- Cu2MnFeO4 in P-1: r2SCAN+U computed direct gap Eg^dir 1.15 eV
- Ca3CdSe4 in Pm-3m: HSE06 hybrid DFT computed direct gap Eg^dir 0.62 eV, computed Eg^SOC 0.41 eV
- Be4Si2BPN8 in P1, #1: r2SCAN meta-GGA computed direct gap Eg^dir 5.66 eV
- MgBaTe3 in P21/c, #14: r2SCAN meta-GGA computed direct gap Eg^dir 1.99 eV
- K2LiSb3O9 in C2/c: HSE06 hybrid DFT computed direct gap Eg^dir 3.37 eV
- Ru2SiO7 in I-4m2, #119: r2SCAN+rVV10 computed direct gap Eg^dir 0.73 eV
- Sb2O3 in C2/m, no spin: r2SCAN+rVV10 computed direct gap Eg^dir 3.05 eV; vs experiment: Sb2O3 (orthorhombic, Pccn): optical gap 3.3 eV
- AlScP2 in Pnma, #62: r2SCAN+rVV10 computed direct gap Eg^dir 0.44 eV
- stannous fluoride in C2/c, #15, no spin: r2SCAN+rVV10 computed direct gap Eg^dir 3.30 eV
- TaAg2SbO6 in Imma, #74: HSE06 hybrid DFT computed direct gap Eg^dir 2.88 eV
- MgAl2Se4 in Pm: r2SCANh computed direct gap Eg^dir 2.27 eV, density 3.66 g/cm3, E_hull (compound itself excluded from the hull) 61 meV/atom
- ScFeGeSe5 in P-1, #2: r2SCAN+rVV10 computed direct gap Eg^dir 0.95 eV